{"compound": "rhombohedral AgInSn", "space_group": "R3m", "method": "PET-OMAD-S (machine-learned potential)", "remark": "doubtful: it relaxed to a cell whose proportions differ from the given one's by over 8%; without LO-TO splitting", "maximum zone-center phonon frequency (no LO-TO splitting) [cm-1]": 127}
{"compound": "HfTa3Si2Ge2", "space_group": "Pm", "method": "PET-MAD-S 1.6 (machine-learned potential)", "remark": "without LO-TO splitting", "maximum zone-center phonon frequency (no LO-TO splitting) [cm-1]": 474}